Calculated properties

rhombohedral Ga1 In1 P1 Sb1 (R3m), uniaxial [0001] strain of -2.4%, laterally clamped by WC => density of states within about 0.2 eV of the Fermi energy 0.141 states/eV per atom
orthorhombic Bi1 Mn1 Sn1 (Fmmm), -0.75% isotropic strain within the (010) plane by DFT-PBE => density of states within about 0.2 eV of the Fermi energy 0.612 states/eV per atom, spin polarisation of the electronic states near the Fermi level -18.06 %, maximum local spin moment 3.180 μ_B, strain energy per atom 1.039 meV/atom, average in-plane stress (tensile positive) -0.812 GPa
cubic Au1 Cu2 Sn1 (Fm-3m) by WC => density of states within about 0.2 eV of the Fermi energy 0.264 states/eV per atom, mean carrier speed at the Fermi energy 10.80 10⁵ m/s
Ag3Cu3Sn2 (P-6m2), +2.4% uniaxial strain along [1-100], other dimensions held by DFT-r2SCAN => density of states within about 0.2 eV of the Fermi energy 0.257 states/eV per atom, strain energy per atom 3.655 meV/atom, axial stress under uniaxial loading (tensile positive) 2.892 GPa
CuZn2GaSe4 (R3m), -1% biaxial strain in the (0001) plane by DFT-r2SCAN => density of states within about 0.2 eV of the Fermi energy 0.211 states/eV per atom, strain energy per atom 1.866 meV/atom, average in-plane stress (tensile positive) -1.336 GPa
hexagonal Mo1 Nb1 S4 (P-6m2), uniaxial strain ε = +1% along [11-20] by GFN1-xTB (tight binding) => density of states within about 0.2 eV of the Fermi energy 0.749 states/eV per atom, strain energy per atom 0.682 meV/atom, axial stress under uniaxial loading (tensile positive) 1.141 GPa
tetragonal S2 Sn1 Zn1 (P4/mmm) by DFT-PBEsol => density of states within about 0.2 eV of the Fermi energy 0.223 states/eV per atom
tetragonal Al4 Cu1 Rh1 (I422), uniaxial strain ε = -2% along [110] by AM05 => density of states within about 0.2 eV of the Fermi energy 0.366 states/eV per atom, strain energy per atom 2.704 meV/atom, axial stress under uniaxial loading (tensile positive) -3.032 GPa
hexagonal Cu1 O1 (P6_3mc) by DFT-r2SCAN => density of states within about 0.2 eV of the Fermi energy 1.083 states/eV per atom, mean carrier speed at the Fermi energy 2.457 10⁵ m/s
cubic Ni3 Pd1 (Fm-3m), under 5 GPa by DFT-PBE => density of states within about 0.2 eV of the Fermi energy 1.522 states/eV per atom, mean carrier speed at the Fermi energy 2.476 10⁵ m/s, spin polarisation of the electronic states near the Fermi level -62.18 %, maximum local spin moment 0.638 μ_B
isoferroplatinum (Pt3Fe) by DFT (LDA) (remark: not the ground state) => density of states within about 0.2 eV of the Fermi energy 1.304 states/eV per atom, mean carrier speed at the Fermi energy 3.024 10⁵ m/s, spin polarisation of the electronic states near the Fermi level -39.71 %, maximum local spin moment 2.999 μ_B [experiment: ordered moment = 3.3 μB (Cu3Au type, for Fe, atomically ordered, neutron diffraction)]
rhombohedral Hg1 Pb1 Te2 (R-3m) by SCAN => density of states within about 0.2 eV of the Fermi energy 0.351 states/eV per atom, mean carrier speed at the Fermi energy 7.599 10⁵ m/s
SiSn (R3m), -2.25% uniaxial strain along [11-20] by DFT-PBE => density of states within about 0.2 eV of the Fermi energy 0.111 states/eV per atom, strain energy per atom 2.988 meV/atom, axial stress under uniaxial loading (tensile positive) -1.707 GPa
cubic Na1 S1 (Pm-3m) by DFT-PBE => density of states within about 0.2 eV of the Fermi energy 0.935 states/eV per atom, mean carrier speed at the Fermi energy 4.789 10⁵ m/s, E − E(P63/mmc) 381.0 meV/atom
monoclinic Al1 N4 Ti3 (C2/m) by WC => density of states within about 0.2 eV of the Fermi energy 0.394 states/eV per atom
SnMoSe2Te2 (P3m1) by revTPSS => density of states within about 0.2 eV of the Fermi energy 0.310 states/eV per atom
orthorhombic C1 N1 Nb1 W1 (Pmm2), -3% isotropic strain within the (010) plane by DFT-PBEsol => density of states within about 0.2 eV of the Fermi energy 0.119 states/eV per atom, strain energy per atom 51.40 meV/atom, average in-plane stress (tensile positive) -26.60 GPa
Ta3NbC4 (Cmmm), +3% biaxial strain in the (001) plane by SCAN => density of states within about 0.2 eV of the Fermi energy 0.327 states/eV per atom
Heusler TiCo2Mn (Fm-3m) by DFT (LDA) => density of states within about 0.2 eV of the Fermi energy 0.553 states/eV per atom, mean carrier speed at the Fermi energy 2.554 10⁵ m/s, spin polarisation of the electronic states near the Fermi level 39.18 %, maximum local spin moment 2.902 μ_B
Mo2 Re1 S3 Se3, two-dimensional crystal by WC => density of states within about 0.2 eV of the Fermi energy 0.439 states/eV per atom
trigonal Hf2 S5 Se1 Ta1 (P3m1), uniaxial strain ε = +2% along [1-100] by DFT-PBE => density of states within about 0.2 eV of the Fermi energy 0.277 states/eV per atom
trigonal Pt2 Se1 Te5 Ti1 (P3m1), in the HfPt2SeTe5 lattice by PBE+D3(BJ) => density of states within about 0.2 eV of the Fermi energy 0.429 states/eV per atom, spin polarisation of the electronic states near the Fermi level 53.95 %, maximum local spin moment 0.368 μ_B
Cl2 P2 V1 Zr1, two-dimensional crystal, in the ZrVAs2Cl2 lattice by AM05 => density of states within about 0.2 eV of the Fermi energy 0.641 states/eV per atom, spin polarisation of the electronic states near the Fermi level 72.80 %, maximum local spin moment 0.850 μ_B
tetragonal Al1 Cu1 (P4/mmm), +2.25% isotropic strain within the (001) plane by DFT-PBEsol => density of states within about 0.2 eV of the Fermi energy 0.313 states/eV per atom, mean carrier speed at the Fermi energy 9.031 10⁵ m/s, average in-plane stress (tensile positive) 2.938 GPa